{"compound": "AlBAs2", "space_group": "P-4m2", "system": "-0.5% biaxial strain in the (001) plane", "method": "DFT (r2SCAN)", "cell parameter a [Å]": 3.641, "unit-cell parameter c [Å]": 5.434, "mass per unit volume [g/cm³]": 4.325, "average distance from each atom to its closest neighbor [Å]": 2.217, "minimum first-shell distance around B [Å]": 2.157, "longest B–neighbour distance in the first coordination sphere [Å]": 2.157}
{"compound": "LuGaO3", "space_group": "Imma, no. 74", "method": "PBEsol+D3", "remark": "doubtful: it includes the strain energy of another functional's geometry", "E_f [eV/atom]": -2.7}
{"compound": "CaAg4P2", "space_group": "Cmmm, no. 65", "method": "hybrid DFT (HSE06)", "remark": "without LO-TO splitting", "highest optical phonon frequency at Γ [cm⁻¹]": 415}
{"compound": "ordered Sn0.5Ge0.5", "space_group": "P-3m1, no. 164", "system": "+1.6% biaxial strain parallel to (0001)", "method": "hybrid DFT (HSE06)", "calculated electronic band gap [eV]": 0.0}